## Sr2NiPt3Al4 (space group P-4m2), (101) surface, ending in half a plane of Sr over NiAl
r2SCAN results
workfunction: 2.89 eV

## Ga6RhCoBa2 (space group R-3m), (01-12) facet, outermost layer half a layer of Ba, subsurface 2 Ga
r2SCAN results
workfunction: 2.94 eV

## Pd5Mn3 (space group Cmmm), (001) facet, outermost layer MnPd3, subsurface Mn2Pd2
r2SCAN results
workfunction: 4.55 eV

## Ti4SiN2 (space group Cmcm), (001) surface, ending in TiSi over Ti
r2SCAN results
workfunction: 3.97 eV

## Bi5Y6Se (space group C2/m), (010) facet, outermost layer Y2Bi2, subsurface Y2BiSe
r2SCAN+rVV10 results
workfunction: 3.88 eV

## Nb8Hf (space group C2/m), (11-3) facet, outermost layer Nb8Hf, subsurface Nb8Hf
r2SCAN results
workfunction: 4.53 eV

## Mn2ErSi2 (space group I4/mmm), (101) facet, outermost layer Mn, subsurface Si
r2SCAN results
workfunction: 4.09 eV

## BaAl4 (space group I4/mmm), (001) surface, ending in half a plane of Ba over Al
r2SCAN results
workfunction: 2.24 eV

## Sc6Se2S3 (space group C2/m), (10-1) surface, ending in Sc6Se2S3 over Sc6Se2S3
r2SCAN results
workfunction: 2.90 eV

## AlAuPt2 (space group P4/mmm), (001) facet, outermost layer Au, subsurface Pt
r2SCAN results
workfunction: 5.18 eV

## Zr2MnSe4 (space group C2/m), (201) facet, outermost layer Mn0.5Se0.5 (out of MnSe2), subsurface half a layer of Zr, half a layer of Se, half a layer of Se, half a layer of Zr, Mn0.5Se1.5 (out of MnSe2) and Zr
r2SCAN results
workfunction: 3.91 eV

## La4As3O4 (space group Amm2), (100) surface, ending in As over LaO
r2SCAN results
workfunction: 3.64 eV